DFT results

* Ru2Ni5Ge2Si2 (space group P3m1), Co substituting for Ni (next to 1 Ge, 3 Ni, 6 Ru and 4 Si), 1 in 15: r2SCAN meta-GGA unit cell dimension a 3.946 angstrom, unit-cell parameter c 10.08 angstrom, average distance from the impurity site to the 14 nearest atoms 2.636 angstrom, volume change per atom -0.083 %